Crystal; Space group; System; Method; Remark; Result
α-Al2O3; -; Li_Al defect, charge state -2; r²SCAN; such values missed their lab check, which had only other elements; "initial-state Al 2p binding-energy shift from the perfect crystal (one atom 2.7 Å from the defect's centre, the lower in value of 2 sorts there) -1.23 eV; initial-state Al 2p binding-energy shift from the perfect crystal (mean over 3 atoms 2.7 Å from the defect's centre, the higher in value of 2 sorts there) -1.01 eV; initial-state Al 2p binding-energy shift from the perfect crystal (mean over 3 atoms 3.1 Å from the defect's centre) -0.87 eV"
wurtzite AlN; P63mc; Ge on Al's site next to a vacancy of N, charge 0; r²SCAN; such values missed their lab check, which had only other elements; "initial-state Al 2p binding-energy shift from the perfect crystal (mean over 2 atoms 2.3 Å from the defect's centre) 0.43 eV; initial-state Al 2p binding-energy shift from the perfect crystal (one atom 2.4 Å from the defect's centre) 0.41 eV; initial-state Al 2p binding-energy shift from the perfect crystal (mean over 2 atoms 3.2 Å from the defect's centre) 0.07 eV; initial-state Al 2p binding-energy shift from the perfect crystal (one atom 4.0 Å from the defect's centre) -0.02 eV"